- Cl₈Fe₂Ti (space group C2/m): r2SCAN+U+rVV10 density-of-states mass of conduction electrons 8.8 mₑ, effective density of states in the conduction band at 300 K 6.6e+20 per cm³, energy distance to the next-lowest conduction band with the same spin orientation 0.00 eV, hole mass 14 mₑ, mh* (DOS) 12 mₑ, effective density of states in the valence band at 300 K 1e+21 per cm³
- Cu₅MoO₃₀Sr₁₀W₄ (space group I4/m): DFT (r2SCAN) net spin moment 0.0 μ_B/atom
- BiSbTi₂ (space group Pbcm): DFT (r2SCAN) volume 23 Å³/atom
- iridium trifluoride (IrF₃) (space group R3̄c): GW (G0W0@r2SCAN) theoretical lowest direct bandgap 3.52 eV, QP weight at the VBM 0.71, spectral weight of the quasiparticle peak at the CBM 0.73, theoretical electronic band gap Eg with SOC included 3.32 eV, theoretical minimum direct band gap with spin-orbit coupling 3.38 eV